At the PBEsol level, Fe6NiIrAl8 (I4/mmm) (remark: doubtful) shows a net magnetization of 0.20 μ_B/atom. At the r2SCAN+rVV10 level, MnPdP (P4/nmm) (at the lattice parameters of MnNiP) shows a net magnetization of 1.17 μ_B/atom. At the SCAN level, Fe3Pd (Cmmm) shows a net magnetization of 2.16 μ_B/atom. At the r2SCAN+D3(BJ)-ATM level, KRuO3 (P2_1/c) ((001) biaxial strain, ε = +0.5%) shows a net magnetization of 0.20 μ_B/atom. At the r2SCAN level, Ti4ZrFe5 (P4/mmm) (on the lattice of Hf4ZrFe5) (remark: doubtful) shows a net magnetization of 0.45 μ_B/atom. At the PBEsol level, Fe2AlSe2 (I4/mmm) shows a net magnetization of 1.12 μ_B/atom. According to SOGGA, Co2Ge (Pnma) has a net magnetization of 0.29 μ_B/atom. At the rev-vdW-DF2 level, WV2S2Se4 (P3m1) shows a net magnetization of 0.19 μ_B/atom. At the HSE06 level, Sr2CuCrO3S (Pmmn) (up-up-down-down antiferromagnetic order) shows a net magnetization of 0.00 μ_B/atom. At the AM05 level, Co4Ga3Sn (R-3m) shows a net magnetization of 0.21 μ_B/atom. According to rev-vdW-DF2, MnSnS4 (P2/m) (ferromagnetic (100) sheets with alternating magnetization) has a net magnetization of 0.00 μ_B/atom. At the HSE06 level, BaNiO3 (Pm-3m) shows a net magnetization of 0.00 μ_B/atom. According to PBEsol, RuCo4NiIn2 (R-3m) has a net magnetization of 0.89 μ_B/atom. At the PBEsol level, Co4Fe3Ni (P-4m2) (P = 12 GPa) shows a net magnetization of 1.73 μ_B/atom. According to MS1, AlFeNi2C (P4/mmm) has a net magnetization of 0.32 μ_B/atom. According to r2SCAN, MnFe5Pd2 (Pmmm) ((001) biaxial strain, ε∥ = +2%, ε⊥ = 0) has a net magnetization of 2.43 μ_B/atom. At the AM05 level, Ti4Pd3Au (Pm) shows a net magnetization of 0.12 μ_B/atom. According to LDA, Ru3Ir3Co (Cm) (parallel spin configuration) has a net magnetization of 0.19 μ_B/atom. According to v2-sregTM, RaCrS2 (P4/nmm) (ferromagnetic) has a net magnetization of 1.00 μ_B/atom. According to PBEsol, Co4NiCu (P-6) has a net magnetization of 1.19 μ_B/atom. According to r2SCAN, LaFeO3 (R-3c) (parallel spin configuration) has a net magnetization of 0.99 μ_B/atom. In the lab, LaFeO3 (orthorhombic perovskite, Pnma) shows a saturation moment per atom of 0.0088 μB (single crystal, in a saturating field, weak ferromagnetic moment of canted antiferromagnet). At the LDA level, SnNi5 (P-62m) shows a net magnetization of 0.00 μ_B/atom. According to r2SCAN, Ba2ScFeO6 (P4/mmm) (↑↑↓) has a net magnetization of 0.13 μ_B/atom. According to PBEsol, CoTiO3 (Pnma) has a net magnetization of 0.60 μ_B/atom.